{"formula": "TlSnBrF2", "sg": "Ima2, #46", "xc": "r2SCAN+rVV10", "mass density [g cm⁻³]": 5.99, "energy relative to the most stable decomposition products [meV/atom]": 108, "energy of cohesion [eV atom⁻¹]": 3.55}
{"formula": "PdPt2Si6", "sg": "I4/mmm, #139", "case": "element: Pt", "xc": "r²SCAN", "average Pt 4f7/2 screening shift [eV]": 0.77}